formula; symmetry; case; functional; remark; result
Ag2CdSiO4; I-4; n-type carriers; r2SCAN + spin-orbit coupling; The undoped crystal's own electrons and holes change the coefficient by 10 μV/K or more up to 10¹⁹ per cm³ at 600 K and up to 10¹⁹ at 900 K, and the second set's often at heavier doping and lower temperature too. Those values hang on the gap, and on giving electrons and holes the same relaxation time. r2SCAN usually makes a gap too narrow. HSE06 gives these bands a gap of 1.24 eV; "peak relaxation-time-normalized power factor at 300 K 2.4 ×10¹⁰ W/(m K² s); peak relaxation-time-normalized power factor at 600 K 6.6 ×10¹⁰ W/(m K² s); peak relaxation-time-normalized power factor at 900 K 12 ×10¹⁰ W/(m K² s)"
MgSO4·5H2O; P-1; holes; HSE06 + spin-orbit coupling; The holes are so heavy that they may hop rather than move in bands, which the calculation assumes; "peak relaxation-time-normalized power factor at 300 K 2.0 ×10¹⁰ W/(m K² s); peak relaxation-time-normalized power factor at 600 K 2.1 ×10¹⁰ W/(m K² s); peak relaxation-time-normalized power factor at 900 K 2.2 ×10¹⁰ W/(m K² s)"
Tl2GeS3; P-1; n-type carriers; r2SCAN + spin-orbit coupling; -; maximum power factor per unit relaxation time (PF/τ) for Seebeck magnitudes ≥ 100 μV/K at 300 K 16 ×10¹⁰ W/(m K² s)
Zn3BeS4; I-42m; n-type carriers; HSE06 + spin-orbit coupling; -; "peak relaxation-time-normalized power factor at 300 K 6.5 ×10¹⁰ W/(m K² s); peak relaxation-time-normalized power factor at 600 K 23 ×10¹⁰ W/(m K² s); peak relaxation-time-normalized power factor at 900 K 45 ×10¹⁰ W/(m K² s)"